Relaxed structures from a DFT study of an O vacancy near the interface of amorphous HfO2 on monolayer MoS2

They can include metastable forms and reference structures, such as a clean host or a free molecule. Learned potentials proposed many of the starting structures, and made any amorphous part.

A reaction's end (H10Hf46Mo16O95S32, charge +2), relaxed in r2SCAN+rVV10:
199
Lattice="12.6898 0 0 0 10.9897 0 0 0 19.6023" pbc="T T T"
S 1.297 1.373 1.532
S 4.45 1.382 1.537
S 7.621 1.378 1.506
S 10.82 1.387 1.54
S 6.035 4.119 1.524
S 9.237 4.11 1.523
S 12.41 4.111 1.522
S 1.304 6.867 1.514
S 7.626 6.872 1.505
S 10.818 6.857 1.486
S 2.893 9.632 1.525
S 9.226 9.644 1.518
S 12.42 9.627 1.488
S 2.872 4.115 1.557
S 4.439 6.888 1.556
S 6.038 9.631 1.55
Mo 10.83 8.696 3.032
Mo 12.4 0.446 3.078
Mo 2.872 0.461 3.1
Mo 6.045 0.468 3.091
Mo 9.211 0.472 3.07
Mo 1.29 3.199 3.105
Mo 4.464 3.207 3.102
Mo 7.635 3.211 3.066
Mo 10.819 3.219 3.095
Mo 2.875 5.952 3.098
Mo 6.049 5.958 3.076
Mo 9.22 5.958 3.053
Mo 12.404 5.954 3.063
Mo 1.302 8.7 3.063
Mo 4.463 8.712 3.103
Mo 7.63 8.701 3.066
S 1.266 1.354 4.638
S 7.63 1.39 4.637
S 10.789 1.368 4.635
S 6.064 4.132 4.634
S 9.216 4.14 4.629
S 12.399 4.147 4.643
S 1.291 6.874 4.635
S 4.472 6.869 4.649
S 7.644 6.876 4.617
S 10.802 6.874 4.593
S 9.237 9.594 4.577
S 12.405 9.59 4.599
S 4.462 1.375 4.659
S 2.885 4.124 4.667
S 2.867 9.613 4.651
S 6.064 9.62 4.655
H 8.934 10.139 6.676
H 11.368 7.419 6.857
O 2.401 1.967 7.144
H 8.963 3.379 7.073
O 12.027 2.581 7.285
H 6.292 5.485 7.345
O 11.877 10.67 7.282
O 12.186 7.517 7.365
O 9.104 10.809 7.35
Hf 10.692 1.198 7.489
O 6.655 6.365 7.53
O 1.612 4.761 7.685
O 3.639 6.627 7.749
O 5.338 3.896 7.775
O 4.292 9.836 7.812
O 8.939 2.841 7.886
O 1.886 9.798 7.989
Hf 1.017 2.821 8.249
Hf 3.081 0.545 8.321
O 5.147 1.136 8.292
Hf 3.64 4.733 8.322
O 11.113 4.98 8.26
Hf 12.643 9.304 8.413
Hf 0.141 5.872 8.538
O 7.551 9.015 8.466
Hf 6.579 2.617 8.654
Hf 3.238 8.278 8.656
Hf 5.958 10.233 8.831
O 1.3 7.511 9.093
Hf 7.209 7.084 9.216
O 7.466 0.72 9.264
O 1.009 1.129 9.297
O 9.147 6.489 9.315
O 10.419 0.775 9.414
O 10.691 8.89 9.412
Hf 9.092 10.097 9.39
O 2.955 3.116 9.468
O 7.542 4.465 9.464
Hf 9.663 4.455 9.467
O 5.299 8.121 9.579
O 0.703 4.199 10.071
O 3.14 0.154 10.323
O 3.776 5.38 10.314
O 12.122 6.523 10.388
O 0.432 9.66 10.374
O 11.096 3.26 10.546
O 5.973 2.675 10.566
O 3.05 8.258 10.771
O 8.419 8.562 10.845
O 5.766 10.597 10.772
Hf 10.176 7.396 10.909
O 8.528 2.693 11.036
O 6.506 6.218 11.072
Hf 1.114 0.46 11.171
Hf 2.449 3.972 11.22
Hf 0.848 7.863 11.203
Hf 10.298 1.611 11.295
O 10.129 5.37 11.331
Hf 4.611 7.001 11.296
O 8.854 10.969 11.303
Hf 7.069 1.048 11.391
Hf 7.08 4.247 11.446
Hf 12.065 4.745 11.7
O 1.376 5.617 11.948
Hf 4.015 10.215 11.882
O 1.722 2.241 12.09
O 11.635 8.231 12.111
O 11.995 0.759 12.153
O 5.241 8.625 12.483
O 2.075 10.267 12.511
H 5.32 4.197 12.594
Hf 8.25 9.312 12.776
H 5.943 2.962 13
O 9.262 7.409 12.997
O 1.553 7.915 13.045
O 4.59 0.639 13.065
O 6.782 2.428 13.064
O 8.226 4.652 13.092
O 3.847 6.501 13.152
O 7.163 10.937 13.198
O 9.794 1.733 13.287
O 12.311 3.597 13.344
O 2.856 4.059 13.492
O 9.954 9.851 13.499
O 12.149 6.162 13.651
Hf 1.811 6.107 13.98
Hf 11.188 0.383 14.118
Hf 1.367 2.614 14.134
Hf 11.039 7.965 14.062
O 6.041 5.982 14.272
Hf 8.606 3.031 14.382
Hf 8.076 6.3 14.437
Hf 5.082 7.805 14.357
O 7.208 8.334 14.42
Hf 1.606 9.47 14.401
Hf 5.902 0.818 14.538
O 12.257 9.618 14.51
Hf 4.63 4.555 14.554
O 1.743 0.56 14.667
O 3.555 9.076 14.849
O 4.852 2.527 15.12
Hf 11.602 4.805 15.208
O 10.015 6.179 15.158
O 12.472 1.791 15.321
O 0.981 4.565 15.274
O 1.32 7.539 15.38
O 7.546 1.773 15.538
O 10.217 3.294 15.503
O 3.379 5.834 15.515
O 7.824 4.536 15.554
O 5.696 10.212 15.667
O 10.208 0.56 15.797
O 9.973 8.71 15.864
O 2.326 2.627 16.066
O 5.233 7.77 16.401
O 12.005 6.515 16.472
O 7.877 6.935 16.5
O 5.284 4.538 16.602
O 1.653 9.68 16.643
Hf 1.321 0.728 16.705
Hf 7.092 8.872 16.669
Hf 3.892 9.498 16.87
Hf 11.28 2.082 17.053
Hf 4.262 2.466 17.095
Hf 10.19 7.121 17.131
O 8.095 10.531 17.114
O 11.894 4.074 17.161
O 3.371 0.536 17.269
Hf 1.277 3.994 17.279
Hf 0.833 7.732 17.268
Hf 10.287 10.195 17.337
O 12.107 0.131 17.382
Hf 7.228 5.077 17.378
Hf 7.779 1.546 17.528
Hf 3.816 6.017 17.493
O 3.051 7.927 17.835
O 5.823 1.534 17.873
O 1.651 5.925 17.855
O 11.615 8.485 17.93
O 0.612 2.212 17.992
O 3.28 3.997 18.058
O 9.78 1.261 18.185
O 7.826 3.425 18.163
O 9.191 5.649 18.229
O 8.945 8.529 18.238
O 5.651 9.456 18.16
O 5.693 6.071 18.539
H 5.828 10.327 18.549
H 9.57 4.902 18.707
H 5.859 6.762 19.191
H 8.838 8.433 19.191

A reaction's end (H10Hf46Mo16O95S32, charge +2), relaxed in r2SCAN+rVV10:
199
Lattice="12.6898 0 0 0 10.9897 0 0 0 19.6023" pbc="T T T"
S 1.256 1.369 1.533
S 4.409 1.378 1.535
S 7.585 1.375 1.506
S 10.781 1.384 1.544
S 5.996 4.115 1.521
S 9.198 4.108 1.525
S 12.369 4.107 1.524
S 1.263 6.863 1.514
S 7.589 6.869 1.505
S 10.779 6.854 1.489
S 2.851 9.628 1.523
S 5.998 9.627 1.546
S 9.185 9.641 1.521
S 12.378 9.624 1.489
S 2.83 4.111 1.558
S 4.397 6.88 1.55
Mo 10.789 8.693 3.035
Mo 12.36 0.442 3.08
Mo 2.833 0.457 3.099
Mo 6.005 0.464 3.087
Mo 9.171 0.469 3.073
Mo 1.249 3.195 3.106
Mo 4.425 3.203 3.098
Mo 7.595 3.208 3.065
Mo 10.78 3.215 3.097
Mo 2.835 5.948 3.097
Mo 6.009 5.954 3.072
Mo 9.181 5.955 3.055
Mo 12.364 5.951 3.065
Mo 1.262 8.696 3.063
Mo 4.422 8.707 3.098
Mo 7.59 8.697 3.065
S 1.228 1.349 4.639
S 7.588 1.386 4.636
S 10.75 1.363 4.638
S 6.023 4.129 4.631
S 9.175 4.136 4.631
S 12.359 4.144 4.645
S 1.252 6.87 4.635
S 4.432 6.866 4.646
S 7.601 6.872 4.616
S 10.762 6.871 4.597
S 2.829 9.608 4.649
S 9.194 9.59 4.579
S 12.365 9.585 4.6
S 4.423 1.37 4.656
S 2.847 4.119 4.665
S 6.021 9.617 4.651
H 8.916 10.123 6.691
H 11.349 7.412 6.871
O 2.399 1.95 7.134
H 8.976 3.365 7.062
O 12.026 2.562 7.276
O 11.877 10.659 7.276
H 6.299 5.474 7.367
O 12.175 7.513 7.367
O 9.1 10.794 7.361
Hf 10.686 1.183 7.487
O 6.657 6.356 7.557
O 1.625 4.751 7.689
O 5.353 3.894 7.791
O 3.649 6.62 7.781
O 4.302 9.841 7.837
O 8.957 2.833 7.879
O 1.886 9.804 7.993
Hf 1.016 2.81 8.231
O 11.129 4.972 8.238
Hf 3.092 0.548 8.333
O 5.153 1.141 8.313
Hf 3.654 4.724 8.338
Hf 12.639 9.299 8.415
Hf 0.149 5.868 8.532
O 7.545 9.006 8.495
Hf 6.598 2.61 8.673
Hf 3.232 8.287 8.658
Hf 5.968 10.242 8.869
O 1.292 7.515 9.079
Hf 7.216 7.056 9.248
O 7.475 0.725 9.28
O 1.019 1.133 9.308
O 9.161 6.488 9.308
O 10.431 0.76 9.415
O 10.691 8.89 9.422
Hf 9.083 10.097 9.407
O 2.955 3.094 9.46
Hf 9.687 4.443 9.452
O 7.58 4.456 9.485
O 5.308 8.115 9.601
O 0.701 4.191 10.063
O 3.153 0.141 10.335
O 3.774 5.345 10.344
O 12.13 6.511 10.387
O 0.436 9.655 10.378
O 5.99 2.69 10.576
O 11.119 3.249 10.55
O 3.033 8.246 10.757
O 5.792 10.604 10.811
Hf 10.182 7.391 10.909
O 8.419 8.547 10.857
O 8.585 2.695 10.992
O 6.479 6.143 11.102
Hf 1.131 0.444 11.175
Hf 2.415 3.942 11.2
Hf 0.848 7.856 11.2
Hf 10.333 1.59 11.296
O 10.131 5.362 11.316
Hf 4.605 7.01 11.272
O 8.855 10.97 11.32
Hf 7.078 1.089 11.464
Hf 7.197 4.179 11.492
Hf 12.061 4.739 11.712
Hf 4.041 10.238 11.912
O 1.371 5.587 11.959
O 1.734 2.225 12.104
O 11.638 8.224 12.112
O 12.016 0.738 12.162
H 4.96 4.352 12.321
H 5.166 3.625 12.447
O 5.222 8.608 12.49
O 2.092 10.257 12.52
Hf 8.251 9.31 12.776
O 4.603 0.71 13.036
O 6.87 2.531 13.035
O 9.267 7.409 13.007
O 1.547 7.897 13.043
O 8.337 4.684 13.11
O 3.826 6.473 13.123
O 7.165 10.927 13.224
O 9.815 1.731 13.281
O 12.326 3.581 13.348
O 2.887 4.031 13.539
O 9.957 9.842 13.505
O 12.133 6.144 13.638
Hf 1.819 6.086 13.977
Hf 11.186 0.377 14.124
Hf 11.041 7.959 14.064
Hf 1.378 2.6 14.152
O 6.029 5.867 14.177
Hf 5.055 7.735 14.334
Hf 8.57 3.016 14.356
Hf 8.081 6.289 14.445
O 7.171 8.299 14.398
Hf 1.613 9.457 14.399
Hf 5.921 0.896 14.514
O 12.266 9.607 14.513
O 1.76 0.55 14.682
Hf 4.632 4.502 14.683
O 3.581 9.073 14.82
O 4.82 2.502 15.224
Hf 11.592 4.791 15.199
O 10.011 6.175 15.169
O 12.477 1.772 15.329
O 0.982 4.559 15.283
O 1.355 7.522 15.376
O 10.218 3.281 15.493
O 3.409 5.841 15.539
O 7.532 1.791 15.58
O 7.807 4.531 15.565
O 5.7 10.302 15.68
O 10.201 0.551 15.798
O 9.962 8.71 15.865
O 2.311 2.614 16.1
O 12.014 6.528 16.442
O 5.25 7.787 16.361
O 7.869 6.943 16.498
Hf 7.088 8.893 16.629
O 1.661 9.668 16.63
Hf 1.299 0.717 16.715
O 5.28 4.548 16.66
Hf 3.906 9.498 16.846
Hf 11.26 2.087 17.044
Hf 10.2 7.124 17.129
O 8.094 10.534 17.135
Hf 4.234 2.406 17.188
O 11.881 4.083 17.161
O 3.347 0.516 17.327
Hf 1.259 3.987 17.293
Hf 0.838 7.728 17.259
Hf 10.278 10.194 17.342
O 12.098 0.124 17.385
Hf 7.244 5.087 17.396
Hf 3.807 6.006 17.54
Hf 7.767 1.548 17.562
O 3.07 7.923 17.822
O 1.647 5.923 17.87
O 11.629 8.478 17.924
O 5.82 1.537 17.971
O 0.585 2.211 18.001
O 3.263 3.986 18.09
O 5.657 9.435 18.144
O 9.775 1.266 18.189
O 7.83 3.432 18.181
O 9.2 5.656 18.232
O 8.968 8.527 18.24
O 5.699 6.109 18.544
H 5.833 10.297 18.552
H 9.583 4.906 18.704
H 5.873 6.833 19.159
H 8.86 8.431 19.194

A reaction's end (H10Hf46Mo16O95S32, charge +2), relaxed in r2SCAN+rVV10:
199
Lattice="12.6898 0 0 0 10.9897 0 0 0 19.6023" pbc="T T T"
S 1.298 1.39 1.534
S 4.45 1.397 1.534
S 7.625 1.394 1.504
S 10.823 1.403 1.542
S 6.037 4.134 1.519
S 9.24 4.124 1.521
S 12.411 4.125 1.524
S 1.305 6.882 1.511
S 4.441 6.902 1.548
S 7.628 6.886 1.498
S 10.82 6.872 1.484
S 2.893 9.648 1.521
S 6.039 9.647 1.543
S 12.421 9.645 1.487
S 9.228 9.662 1.514
S 2.873 4.13 1.556
Mo 9.22 5.973 3.049
Mo 10.831 8.712 3.029
Mo 2.875 0.477 3.098
Mo 6.046 0.483 3.087
Mo 9.213 0.488 3.07
Mo 12.402 0.462 3.081
Mo 1.292 3.215 3.107
Mo 4.466 3.222 3.098
Mo 7.636 3.227 3.063
Mo 10.82 3.234 3.096
Mo 2.878 5.968 3.095
Mo 6.051 5.974 3.07
Mo 12.405 5.97 3.062
Mo 1.304 8.715 3.06
Mo 4.465 8.727 3.096
Mo 7.632 8.716 3.058
S 1.271 1.37 4.642
S 7.629 1.405 4.635
S 10.79 1.381 4.638
S 6.065 4.15 4.629
S 9.216 4.157 4.627
S 12.4 4.164 4.645
S 1.293 6.889 4.633
S 4.475 6.887 4.643
S 7.643 6.892 4.612
S 10.8 6.89 4.589
S 2.871 9.627 4.646
S 6.065 9.635 4.648
S 9.236 9.607 4.572
S 12.406 9.602 4.598
S 4.465 1.39 4.656
S 2.889 4.141 4.666
H 8.93 10.124 6.675
H 11.335 7.4 6.869
H 8.963 3.399 7.055
O 2.437 2.006 7.192
O 12.043 2.556 7.309
O 11.893 10.648 7.29
O 9.111 10.791 7.35
H 6.294 5.448 7.378
O 12.159 7.483 7.37
Hf 10.708 1.162 7.488
O 6.683 6.315 7.574
O 1.617 4.732 7.741
O 3.66 6.587 7.737
O 5.366 3.85 7.772
O 4.299 9.818 7.822
O 8.881 2.843 7.853
O 1.891 9.775 7.984
Hf 3.089 0.521 8.319
O 5.167 1.135 8.293
Hf 1.01 2.799 8.29
Hf 3.649 4.699 8.313
O 11.081 4.928 8.326
Hf 12.654 9.271 8.425
Hf 0.105 5.846 8.541
O 7.546 9.003 8.473
Hf 6.682 2.606 8.582
Hf 3.246 8.245 8.649
Hf 5.968 10.242 8.838
O 1.296 7.487 9.07
O 7.474 0.715 9.262
O 1.038 1.096 9.304
Hf 7.19 7.084 9.253
O 10.413 0.76 9.411
O 9.109 6.437 9.356
O 10.684 8.871 9.411
Hf 9.08 10.085 9.397
Hf 9.604 4.427 9.54
O 3.07 3.067 9.567
O 7.468 4.354 9.561
O 5.289 8.09 9.581
O 0.706 4.133 10.103
O 3.174 0.143 10.317
O 3.729 5.397 10.28
H 4.837 2.459 10.412
O 12.126 6.501 10.381
O 0.445 9.64 10.377
O 5.803 2.586 10.526
O 11.051 3.243 10.589
O 3.043 8.245 10.759
O 8.417 8.538 10.844
O 5.801 10.561 10.779
Hf 10.179 7.383 10.917
O 8.447 2.631 11.004
O 6.498 6.189 11.099
Hf 1.125 0.445 11.187
Hf 0.861 7.834 11.2
Hf 10.279 1.577 11.306
Hf 2.445 3.978 11.261
Hf 4.608 6.967 11.291
O 8.839 10.942 11.317
O 10.146 5.368 11.358
Hf 7.067 1.033 11.5
Hf 7.001 4.198 11.621
Hf 12.062 4.731 11.717
O 1.368 5.63 11.942
Hf 4.043 10.198 11.88
O 11.991 0.734 12.136
O 1.728 2.222 12.104
O 11.64 8.212 12.107
H 5.191 4.282 12.462
O 5.239 8.598 12.48
O 2.107 10.276 12.518
Hf 8.26 9.291 12.778
O 4.676 0.694 12.946
O 6.873 2.476 13.044
O 9.273 7.407 13.005
O 1.542 7.922 13.045
O 8.277 4.693 13.079
O 3.813 6.5 13.13
O 7.188 10.904 13.241
O 9.81 1.73 13.284
O 12.324 3.584 13.35
O 2.84 4.054 13.488
O 9.967 9.839 13.497
O 12.147 6.148 13.642
Hf 1.812 6.106 13.984
Hf 11.187 0.378 14.125
Hf 11.054 7.962 14.068
Hf 1.366 2.603 14.15
O 6.052 5.952 14.215
Hf 8.564 3.022 14.346
Hf 5.058 7.761 14.341
Hf 8.082 6.316 14.449
O 7.192 8.33 14.411
Hf 1.618 9.474 14.401
Hf 5.914 0.91 14.495
Hf 4.653 4.504 14.491
O 12.268 9.615 14.511
O 1.758 0.563 14.675
O 3.58 9.102 14.821
O 4.788 2.515 15.13
Hf 11.591 4.799 15.204
O 10.018 6.185 15.163
O 12.473 1.775 15.323
O 0.98 4.57 15.281
O 1.359 7.54 15.378
O 10.218 3.284 15.48
O 7.831 4.545 15.539
O 3.43 5.83 15.47
O 7.529 1.799 15.566
O 5.703 10.309 15.668
O 10.201 0.553 15.794
O 9.969 8.717 15.865
O 2.304 2.627 16.087
O 12.017 6.543 16.439
O 5.248 7.802 16.369
O 7.867 6.952 16.496
O 5.297 4.527 16.58
Hf 7.089 8.908 16.626
O 1.659 9.687 16.633
Hf 1.31 0.734 16.717
Hf 3.908 9.525 16.848
Hf 11.26 2.094 17.041
Hf 4.253 2.47 17.114
Hf 10.201 7.13 17.131
O 8.098 10.545 17.137
O 11.879 4.091 17.159
O 3.359 0.545 17.294
Hf 1.263 4.001 17.285
Hf 0.845 7.743 17.261
Hf 10.282 10.202 17.345
O 12.099 0.136 17.386
Hf 7.226 5.083 17.362
Hf 7.763 1.559 17.549
Hf 3.821 6.015 17.46
O 1.657 5.936 17.841
O 3.072 7.933 17.801
O 5.813 1.568 17.924
O 11.629 8.486 17.931
O 0.588 2.224 17.998
O 3.277 4.013 18.053
O 5.656 9.459 18.143
O 9.776 1.278 18.185
O 7.837 3.443 18.163
O 9.193 5.662 18.221
O 8.968 8.536 18.24
O 5.684 6.086 18.516
H 5.833 10.324 18.546
H 9.569 4.901 18.68
H 5.847 6.818 19.124
H 8.852 8.418 19.19

A reaction's end (H10Hf46Mo16O95S32, charge +2), relaxed in r2SCAN+rVV10:
199
Lattice="12.6898 0 0 0 10.9897 0 0 0 19.6023" pbc="T T T"
S 1.28 1.385 1.527
S 4.43 1.394 1.534
S 7.606 1.391 1.503
S 10.802 1.4 1.536
S 6.019 4.13 1.519
S 9.22 4.122 1.521
S 12.392 4.122 1.518
S 1.287 6.878 1.509
S 4.421 6.898 1.549
S 7.61 6.884 1.501
S 10.8 6.869 1.483
S 2.875 9.644 1.52
S 6.02 9.645 1.545
S 12.401 9.638 1.483
S 9.208 9.657 1.513
S 2.854 4.128 1.555
Mo 10.812 8.709 3.028
Mo 2.854 0.473 3.096
Mo 6.027 0.481 3.086
Mo 9.194 0.484 3.067
Mo 12.382 0.458 3.072
Mo 1.272 3.211 3.1
Mo 4.447 3.219 3.097
Mo 7.617 3.223 3.062
Mo 10.802 3.23 3.091
Mo 2.857 5.964 3.094
Mo 6.032 5.97 3.071
Mo 9.203 5.97 3.05
Mo 12.386 5.966 3.059
Mo 1.284 8.711 3.057
Mo 4.445 8.724 3.097
Mo 7.613 8.713 3.06
S 1.247 1.364 4.633
S 7.612 1.401 4.633
S 10.772 1.378 4.632
S 6.046 4.145 4.629
S 9.199 4.152 4.626
S 12.382 4.159 4.639
S 1.274 6.886 4.63
S 4.455 6.882 4.644
S 7.626 6.888 4.612
S 10.785 6.887 4.591
S 2.85 9.624 4.646
S 6.045 9.633 4.648
S 9.219 9.606 4.574
S 12.387 9.601 4.593
S 4.444 1.386 4.654
S 2.868 4.135 4.662
H 8.904 10.143 6.696
H 11.37 7.407 6.877
H 8.993 3.378 7.047
O 2.384 1.947 7.124
O 12.015 2.584 7.275
O 11.876 10.675 7.269
H 6.301 5.501 7.365
O 12.195 7.521 7.371
O 9.096 10.814 7.363
Hf 10.685 1.198 7.487
O 6.66 6.382 7.562
O 1.633 4.768 7.668
O 5.365 3.919 7.777
O 3.652 6.643 7.795
O 8.963 2.842 7.861
O 4.302 9.875 7.86
O 1.889 9.83 8.009
Hf 1.012 2.83 8.224
O 11.146 5.006 8.236
O 5.157 1.173 8.325
Hf 3.658 4.737 8.325
Hf 3.093 0.586 8.353
Hf 12.641 9.313 8.403
O 7.537 9.04 8.5
Hf 6.626 2.645 8.649
Hf 0.176 5.877 8.555
Hf 3.237 8.312 8.669
Hf 5.964 10.28 8.893
O 1.301 7.538 9.095
Hf 7.224 7.092 9.245
O 7.479 0.753 9.293
O 1.012 1.16 9.317
O 9.164 6.511 9.302
O 10.43 0.777 9.417
O 2.95 3.097 9.421
Hf 9.707 4.468 9.445
O 10.69 8.901 9.418
Hf 9.087 10.113 9.409
O 7.613 4.452 9.48
O 5.31 8.143 9.615
O 0.712 4.215 10.042
O 3.789 5.335 10.336
O 3.144 0.176 10.365
O 12.15 6.528 10.415
O 0.416 9.681 10.368
O 6.027 2.736 10.55
O 11.124 3.253 10.551
O 3.043 8.265 10.773
O 5.772 10.659 10.838
Hf 10.185 7.404 10.909
O 8.414 8.559 10.857
O 8.588 2.698 11.034
O 6.493 6.149 11.083
Hf 1.118 0.459 11.179
Hf 2.454 3.925 11.204
Hf 0.837 7.903 11.205
Hf 10.337 1.597 11.304
O 10.142 5.374 11.298
Hf 4.616 6.995 11.266
O 8.854 10.977 11.322
H 4.332 2.709 11.416
Hf 7.095 1.128 11.465
Hf 7.212 4.202 11.505
Hf 12.076 4.737 11.716
Hf 4.02 10.19 11.91
O 1.384 5.525 11.996
O 1.651 2.252 12.115
H 3.955 2.531 12.052
O 11.623 8.257 12.116
O 11.998 0.726 12.175
O 5.253 8.591 12.491
O 2.056 10.229 12.507
Hf 8.223 9.313 12.778
O 6.761 2.62 13.026
O 9.249 7.408 13.001
O 1.516 7.878 13.049
O 4.519 0.595 13.141
O 8.383 4.674 13.112
O 3.788 6.508 13.087
O 7.169 10.973 13.223
O 9.791 1.714 13.29
O 12.279 3.577 13.372
O 9.925 9.835 13.519
O 2.953 3.998 13.556
O 12.097 6.137 13.612
Hf 1.852 6.075 13.978
Hf 11.167 0.357 14.129
O 6.022 5.819 14.071
Hf 11.025 7.945 14.063
Hf 1.354 2.599 14.163
Hf 5.031 7.696 14.328
Hf 8.554 3.003 14.359
Hf 8.071 6.276 14.435
O 7.155 8.283 14.402
Hf 1.6 9.443 14.4
Hf 5.893 0.855 14.536
O 12.25 9.588 14.525
O 1.729 0.539 14.679
Hf 4.68 4.432 14.68
O 3.575 9.052 14.813
Hf 11.581 4.777 15.173
O 9.992 6.156 15.166
O 12.457 1.77 15.333
O 4.811 2.453 15.265
O 0.988 4.549 15.265
O 1.377 7.503 15.377
O 10.186 3.278 15.504
O 7.757 4.517 15.548
O 3.463 5.83 15.501
O 7.516 1.773 15.578
O 5.692 10.275 15.708
O 10.189 0.542 15.807
O 9.939 8.695 15.869
O 2.294 2.591 16.108
O 12.008 6.536 16.402
O 5.245 7.752 16.352
O 7.857 6.915 16.491
Hf 7.085 8.863 16.633
O 1.654 9.654 16.626
Hf 1.283 0.702 16.716
O 5.28 4.524 16.664
Hf 3.901 9.477 16.844
Hf 11.244 2.08 17.046
O 11.875 4.081 17.142
Hf 10.195 7.106 17.121
O 8.084 10.512 17.137
Hf 4.22 2.376 17.215
Hf 0.831 7.715 17.249
O 3.333 0.492 17.34
Hf 1.248 3.973 17.286
Hf 10.265 10.179 17.348
O 12.086 0.11 17.384
Hf 7.24 5.068 17.396
Hf 3.809 5.992 17.516
Hf 7.758 1.526 17.559
O 1.642 5.911 17.843
O 3.068 7.905 17.818
O 11.618 8.457 17.922
O 5.815 1.523 17.99
O 0.564 2.202 18.003
O 3.252 3.978 18.083
O 9.765 1.244 18.195
O 7.841 3.413 18.168
O 9.195 5.641 18.229
O 8.951 8.502 18.239
O 5.651 9.378 18.152
O 5.691 6.089 18.54
H 5.836 10.223 18.589
H 9.579 4.891 18.7
H 5.857 6.823 19.144
H 8.837 8.382 19.188
